Computed values

## Ni6InBi (space group P4/mmm)
DFT-r2SCAN results
logarithmic derivative of the magnetic moment with respect to volume: 5.77
bulk modulus under hydrostatic loading: 168 GPa

## Y5Sn2Bi2 (space group Cmce)
r²SCAN+rVV10 results
logarithmic derivative of the magnetic moment with respect to volume: 0.40
bulk modulus under hydrostatic loading: 61.8 GPa

## La4IrSi3 (space group Pmm2)
DFT-r2SCAN results
logarithmic derivative of the magnetic moment with respect to volume: 2.75
bulk modulus under hydrostatic loading: 68.4 GPa

## Sc5Co2Al4 (space group Pbam)
DFT-r2SCAN results
logarithmic derivative of the magnetic moment with respect to volume: 2.91
bulk modulus under hydrostatic loading: 89.7 GPa

## SrCo2N2 (space group Ibam)
DFT-r2SCAN results
logarithmic derivative of the magnetic moment with respect to volume: 4.36
bulk modulus under hydrostatic loading: 82.9 GPa

## Co5B2P (space group I4/mcm)
DFT-r2SCAN results
logarithmic derivative of the magnetic moment with respect to volume: 2.23
bulk modulus under hydrostatic loading: 211 GPa

## Zr3Co2Ru (space group P4/mmm)
DFT-r2SCAN results
logarithmic derivative of the magnetic moment with respect to volume: 1.64
bulk modulus under hydrostatic loading: 151 GPa

## Zr6Fe16Si7 (space group I4/mmm)
DFT-r2SCAN results
logarithmic derivative of the magnetic moment with respect to volume: 1.41
bulk modulus under hydrostatic loading: 138 GPa